FrLuSe₂ (P6₃/mmc); r²SCAN; calculated energy gap 2.23 eV